Simulation summary

formula; symmetry; system; functional; remark; solution energy without ZPE correction [eV]
Pd2Si; P-62m; C trapped at a vacancy of Pd, the lowest of the inequivalent Pd sites, C next to 2 Si and 2 Pd, including the vacancy's formation, C taken from diamond, removed Pd referred to the pure element; PBEsol on rescaled r2SCAN geometries; not checked against measurements; 4.15